Computed values

ScInN2 (P4/mmm, no. 123) was studied in DFT-LDA, where its conduction-band effective mass equals 0.09 m₀.
NbWO5 (I4mm, no. 107) was studied in DFT (PBE), where its mean atomic volume equals 19 Å³ per atom.
Within PET-OMat-S (machine-learned potential), a freestanding sheet of Bi2Se2Te (biaxial in-plane strain ε = +1.5%) is found to have a strain energy of 2.713 meV/atom and an average in-plane stress (tensile positive) of 0.868 N/m.
Within DFT-LDA, CdMgSe2 (Cm) (on the lattice of CdMnSe2) is found to have a computed VBM–CBM gap of 1.2 eV.